Simulation summary

r2SCAN gives Ti₆₀Ni₄₀, amorphous phase (without spin, neighbours within 0.45 Å of the summed covalent radii) (remark: a learned potential made the glass) an average Ni-Ni bond length, d_Ni-Ni of 2.58 Å, a mean Ni-Ti distance of 2.65 Å and an average Ti-Ti bond length, d_Ti-Ti of 3.02 Å.